Simulation summary

crystal, space group, case, method, remark, result
Mo2InGaO8, "Imm2, no. 44", -, PBEsol, -, density of states within about 0.4 eV of the Fermi level 0.385 states/eV per atom; spin polarisation near the Fermi level 37.73 %; largest spin moment on one atom 0.951 μB; energy of mixing from MoGaO4 and MoInO4 in the I41md structure 9.584 meV/atom
Ba2IrO4, "I4/mmm, no. 139", "bromine incorporated on the oxygen sublattice (next to 1 Ir), 1 in 20", SevenNet-l3i5 (machine-learned potential), -, substitution energy 1.88 eV
Ru2Ni3Cu2, "R-3m, no. 166", "(11-20) face, 5.2 Å film", PBEsol, -, calculated band gap 0.00 eV
Cu4Zn3Al2, "P-3m1, no. 164", "(10-10) face, 10.8 Å film", HSE06, -, calculated band gap 0.00 eV
HfTaSi, -, "(001) film, about 7 Å thick (on the ordered crystal's own axes), with Ti for the outermost Hf", PBEsol, -, work function 3.88 eV
ScZrRuGa, P4mm, "(110) surface, 6.9 Å film", PBEsol, -, surface energy 1.82 J/m2
TaZn3, "P63/mmc, no. 194", -, WC, -, density of states within about 0.4 eV of the Fermi level 0.351 states/eV per atom
Fe5Co3PdNi, "P4mm, no. 99", "(110) face, 5.7 Å film", r²SCAN, -, work function 4.77 eV
NbRu2Fe, "P4/mmm, no. 123", "neutral niobium vacancy, 32-atom cell", BEEF-vdW, -, density of states within about 0.4 eV of the Fermi level 0.791 states/eV per atom; spin polarisation near the Fermi level -10.69 %; net spin moment of the cell 34.42 μB; largest spin moment on one atom 3.152 μB
HfTaSe2Te2, "P2/m, no. 10", "sheet, 2 layers", rVV10, -, density of states within about 0.2 eV of the Fermi level 0.492 states/eV per atom
Hf2Pt9Bi, "P4/mmm, no. 123", "neutral platinum vacancy (site 1 of 4), 24-atom cell", optB88-vdW, -, density of states within about 0.4 eV of the Fermi level 0.444 states/eV per atom
Hf2FeIr, "P4/mmm, no. 123", "neutral iron on the iridium site, 32-atom cell", LDA, doubtful, net spin moment of the cell 5.717 μB
PbSbO2I, "P21/m, no. 11", -, PBEsol, doubtful, electron effective mass 0.63 m_e
InGaZnO4, "R3m, no. 160", "mercury incorporated on the indium sublattice, 1 in 4", PBEsol, -, substitution energy 4.44 eV
NiAs-type IrSn, -, "manganese incorporated on the iridium sublattice, 5.56% Mn", r²SCAN, -, lattice constant a 4.011 Å; lattice constant c 5.608 Å; mean distance from the doped site to its 8 nearest neighbours 2.795 Å; change in volume per atom 0.647 %
TlGeVCl6, P312, -, PET-OMat-S (machine-learned potential), -, formation energy -1.24 eV/atom
CrIr2Zn, "P4/mmm, no. 123", "(110) face, 9.6 Å film", vdW-DF-cx, -, density of states within about 0.2 eV of the Fermi level 0.711 states/eV per atom
Sr3RhIn3Sn2, "P-62m, no. 189", "(10-10) face, 13.3 Å film", HISS, -, calculated band gap 0.00 eV
InTaO4, "Cmmm, no. 65", "(100) face, 13.5 Å film", r2SCAN+D3(BJ)-ATM, -, ionization potential 7.31 eV
FeCoNi3, I4mm, "(110) surface, 6.9 Å film", HSE06, "doubtful: the cells may be in different spin or electronic states, so their differences needn't come from the stated change", density of states within about 0.2 eV of the Fermi level 0.225 states/eV per atom; spin polarisation near the Fermi level -5.36 %; largest spin moment on one atom 3.333 μB
L12 MnNi3, -, "lithium incorporated on the nickel sublattice, 1 in 24", HSE06, -, substitution energy 0.62 eV
FeSn2, I4/mcm, "Nb substituting for Fe, 25% Nb", PBEsol+DMFT, not the ground state, largest lasting moment of a d shell in the paramagnet 2.029 μB; largest instantaneous moment of a d shell 2.391 μB
BaYCu2Ge2, P-3m1, "neutral Ba vacancy, 24-atom cell, from the pure elements", PBEsol, -, formation energy 3.28 eV
MgPb3SnS5, "R3m, no. 160", "(11-20) face, 6.1 Å film", r²SCAN, -, mean distance to the nearest neighbour 2.554 Å; distance between the film's outermost nuclei 4.217 Å; shortest distance between two atoms 2.335 Å
CsPbInBr4Cl2, "C2, no. 5", -, HSE06, doubtful: it includes the strain energy of another functional's geometry, energy of mixing from CsPbInCl6 and CsPbInBr6 in the P312 structure 0.075 meV/atom
InGa3As2Sb2, Pmm2, "neutral Sb vacancy (next to 2 Ga and 2 In), 32-atom cell", PBEsol, -, density of states within about 0.4 eV of the Fermi level 0.134 states/eV per atom
SrSn4, "Cmcm, no. 63", "(110) face, 4.6 Å film", HSE06, -, density of states within about 0.2 eV of the Fermi level 0.301 states/eV per atom
Sc2AgAuSn2S8, Imm2, -, LDA, doubtful: it includes the strain energy of another functional's geometry, energy of mixing from ScAgSnS4 and ScAuSnS4 in the Imma structure -0.529 meV/atom
NaZr2AsTe2, "R-3m, no. 166", "(11-20) face, 7.9 Å film", rMS-RPBEl, doubtful: it includes the strain energy of another functional's geometry, surface energy 0.65 J/m2
Sc2RhPd, "P4/mmm, no. 123", -, MACE-MPA-0 (machine-learned potential), -, formation energy -0.97 eV/atom
MnNi5, "P-62m, no. 189", "(10-10) face, 14.8 Å film", HSE06, doubtful, work function 4.01 eV
ordered RbCl0.8I0.2, "C2/m, no. 12", "(110) face, 13.4 Å film", PET-OMat-S (machine-learned potential), -, surface energy 0.22 J/m2